At the PBEsol ΔSCF on r2SCAN+rVV10 geometries level, a surface Hf atom (bonded to 6 O, and to Cl of the adsorbate; 3.5 Å below the adsorbate-free surface's top heavy atom) beside reacted Si2Cl6 (split into Cl5FSi2 (with F from the slab, on Hf) and Cl (on Hf)) on a-HfO2 with F coverage of 6.7 nm⁻² (adsorbate coverage of 0.84 per nm²) (remark: its lab check passed, but had no case like this; one small patch, and a learned potential made the glass; the surface is metastable, as it has a lower form; its calibration, in a metal, may not carry over; other products may be lower; less sure for a transition metal in a compound) shows a Hf 4f7/2 core-level binding energy (CLBE, from the surface's pre-adsorption vacuum level, aligned to one measured peak) of 21.86 eV. According to r2SCAN with semicore states, an O atom (bonded to 2 In and 1 Ga at 1.84 to 2.17 Å) in amorphous indium-gallium oxide (2:1 In:Ga) (pristine, quenched model 7) (remark: such values missed their lab check; a learned potential made the glass) has a C_Q (e²qQ/h) of ¹⁷O of 4.99 MHz. According to r2SCAN+rVV10 on r2SCAN geometries, decohesion at a (111) layer of phosphorus atoms substituting for iridium in iridium (Fm-3m) (Γ_P = 3.91 nm⁻² (1 per 4 primitive 2D cells), cell charge q = 0, cleaved between atomic planes spaced by 2.22 Å) (remark: not checked against measurements) has a relaxed cleavage energy (sum over both faces) of 4.96 J m⁻². According to GGA-PBEsol, the band of the symmetric C-H stretch of CH3 bonded to Ge (one mode per cell) at the reacting site after the step GeH3CH3(g) → GeH2CH3* + H* (at the two atoms of one dimer (bare Si and bare Si)) on Si(001)-2×1 surface without adsorbates (A_cell = 2.4 nm²) (remark: the product may have lower forms) has a ⟨d⟩ of the stretching bonds of 1.102 angstrom. At the DD-PBE0 on HSE06 geometries level, a substitutional Ag impurity (Ag_C) in cubic diamond (carbon) (charge -1, spin 1, about C3v symmetry, nucleus: C with 4 C at 1.50 to 1.57 Å, 2.56 Å from the atom with the most spin, mean of 6 alike) shows an isotropic ¹³C hyperfine coupling constant of -6.84 MHz, a ¹³C anisotropic hyperfine parameter b (A∥ = a + 2b) of 0.60 MHz and a Voronoi atomic spin population ρ of 0.007 electrons. According to r²SCAN, interstitial B at the coincidence interface of tetragonal MoSi2(110) with O-terminated α-quartz SiO2(0001) (minimum-energy interstitial site, 1 solute atom/1.59 nm², supercell matching 9:7 surface cells, rotation θ = 19°, ε(SiO2) = 4.4%, 4%) (remark: not checked against measurements; an idealized interface, with no sites tried inside the SiO2; the partner has distorted) has an E_segr vs interstitial solute in bulk MoSi2 (<0 = bound) of -2.20 eV. According to HSE, S replacing Si (S_Si) in 4H-silicon carbide (4H polytype, charge -1, spin 1/2, on the quasi-cubic site of Si, about Cs symmetry, nucleus: Si with 4 C at 1.88 to 1.89 Å, 3.47 Å from the atom with the most spin, mean of 2 alike) (remark: rough, as it's sensitive to the k-mesh; the isotropic part lacks core polarization) has an isotropic ²⁹Si hyperfine parameter A_iso of -11.6 MHz and an anisotropic ²⁹Si hyperfine constant b (A∥ = a + 2b) of -0.20 MHz. At the harmonic transition-state theory on optB88-vdW//rev-vdW-DF2 level, the reaction Ni(EtCp)2* → Ni(cyclo[C(CHCH3)CHCHCHCH])(EtCp)* + H* on Ni/Si-terminated NiSi(010) (axes b < a < c) (remark: the same calculation in rev-vdW-DF2 missed its lab check on barriers) shows a log10 of the forward rate constant in s⁻¹ at 200 °C of 5.8, a log10 of the forward rate constant in s⁻¹ at 300 °C of 7.1, a log10 of the forward rate constant in s⁻¹ at 400 °C of 7.9 and a log10 of the reactive sticking coefficient at 300 °C of 0.0. According to PBEsol on HSE06 geometries, Sc replacing Ga complexed with Mn replacing Ga (Sc_Ga–Mn_Ga) in gallium nitride (charge +2, spin 1, about Cs symmetry, nucleus: Ga with 4 N at 1.92 to 2.04 Å, 3.18 Å from the atom with the most spin, mean of 2 alike) (remark: the isotropic part lacks core polarization) has an A_iso(⁶⁹Ga) of 25.6 MHz and a b(⁶⁹Ga) (axial hf term, A∥ = a + 2b) of 2.59 MHz. According to harmonic transition-state theory on r2SCAN+rVV10//rev-vdW-DF2, CH3CH2I* dissociation into CH3CHI* + H* on the Mo(110) surface at an acac coverage of 2.3 nm⁻² (1.75 nm² cell, acac: acetylacetonate) (remark: the same calculation in rev-vdW-DF2 missed its lab check on clean surfaces' barriers; the layer has a lower arrangement that the search missed) has a log10 of the forward rate constant in s⁻¹ at 200 °C of 3.0, a log10 of the forward rate constant in s⁻¹ at 300 °C of 4.6 and a log10 of the forward rate constant in s⁻¹ at 400 °C of 5.7. According to HSE06 on r2SCAN geometries, an In atom (with a share of the trapped electrons; neighbours O at 2.05, 2.19 and 2.34 Å; nearest metal In at 2.97 Å; 2.4 Å from the defect) at interstitial H (charge -1; as a hydroxyl; nearest metals Zn at 2.2 Å, In at 2.4 Å, In at 2.5 Å, In at 2.7 Å and In at 3.1 Å) in amorphous indium-zinc oxide (5:1 In:Zn) (remark: such values missed their lab check, which had only other elements; a learned potential made the glass; the structure isn't a minimum in HSE06; it may ionize in a larger cell; metals trap two of the electrons, and in HSE06 such forms are almost never as stable as charge +1; includes a lasting rearrangement of the glass) has a ¹¹⁵In NMR quadrupolar coupling parameter C_Q of -431 MHz and a η_Q of 0.47. According to LDA, an uncharged 180° domain wall in an SnS-type monolayer of GeS (at -2% strain along the armchair axis with the other axis held, started between two rows, two walls per 10 cells) (remark: not checked against measurements; the wall may be at a saddle, and functionals differ widely) has a wall line energy γ_DW (negative values indicate a preference for stripes) of 40.53 meV/Å, a wall width w from the largest gradient between rows of 8.3 angstrom and a maximum polar displacement between domain walls normalized to the single-domain value of 0.94.